Computed values

Task: estimate the PET-OMat-S (machine-learned potential) result for a neutral Te-on-Pd antisite (6-fold site) in tetragonal MgPd7As2Te2 (space group I4/mmm) (24-atom cell, from the pure elements).
Answer: ΔEf 1.9 eV

Q: What does r²SCAN give for a neutral P monovacancy in rhombohedral RbCd4P2As (space group R-3m) (32-atom cell, from the pure elements)?
A: The ΔEf is 1.8 eV.

Q: What does OFR2 give for a neutral Co monovacancy in tetragonal ZrCo2Zn (space group P4/mmm) (32-atom cell, from the pure elements) (remark: doubtful: it includes the strain energy of another functional's geometry)?
A: The ΔEf is 1.3 eV.

Q: What does r²SCAN give for a neutral Nb vacancy in TaNbCu2Al2 (space group Amm2) (36-atom cell, from the pure elements)?
A: The ΔEf is 3.2 eV.

Task: estimate the r²SCAN result for a neutral Cu-on-Te antisite (6-fold site) in CaLaCuTe3 (space group Cmcm) (36-atom cell, from the pure elements).
Answer: ΔEf 4.1 eV

Task: estimate the r²SCAN result for a neutral B monovacancy (site 3 of 3) in orthorhombic HfFeB4 (space group Cmmm) (24-atom cell, from the pure elements).
Answer: ΔEf 2.1 eV

Q: What does r²SCAN give for a neutral As monovacancy in a sheet of diarsenic tritelluride (As2Te3) (35-atom cell, As-rich) (remark: doubtful: the cells may differ in a second way, such as a distortion that only some of them made, so their differences needn't come from the stated change)?
A: The ΔEf is 1.0 eV.

Task: estimate the optB86b-vdW result for a neutral O monovacancy in trigonal disodium sulfite (Na2SO3) (space group P-3) (36-atom cell, from the pure elements) (remark: doubtful: it includes the strain energy of another functional's geometry).
Answer: ΔEf 4.0 eV